Calculated properties

[r²SCAN ΔSCF] diamond-cubic germanium [#227], substitutional carbon adjacent to substitutional phosphorus (C_Ge–P_Ge), at the measured lattice, charge -1, atom: C with 3 Ge at 1.94 to 1.95 Å, part of the defect (remark: such values missed their lab check; one k-point can split like atoms by about 0.3 eV): ΔEB(C 1s) relative to C_Ge (q = 0) = -1.91 eV, C 1s BE shift due to initial-state effects, relative to the C-on-Ge defect at q = 0 = -1.79 eV, final-state contribution to the C 1s core-level shift relative to C on the Ge site in charge state 0 = -0.12 eV
[PBEsol ΔSCF on r²SCAN+rVV10 geometries] bare C54-TiSi2(001), C atom (in C2H6In; bonded to 3 H and In, and to Ti of the surface) of reacted InMe3 (split into C2H6In (on Si and Ti) and CH3 (on Si)), coverage 0.64 per nm² (remark: not checked against measurements; the thin slab distorts; the surface is metastable, as it has a lower form; other products may be lower): C 1s CLS (ref.: C bonded to 3 H and In in InMe3 gas, WF of adsorbate-free surface added) = -1.60 eV